Simulation summary

Sc3SbTe2 (C2/m), ordered Immm structure; DFT-r2SCAN; volume: 25.6 Å³ per atom
ZrHf3S2Se6 (P3m1); rev-vdW-DF2; volume: 24.2 Å³ per atom